Simulation summary

Compound	Symmetry	System	Functional	Volume per atom [Å3/atom]
Ni7Si4	P-6m2	+1.5% biaxial strain in the (0001) plane	PET-OMat-S (machine-learned potential)	11.7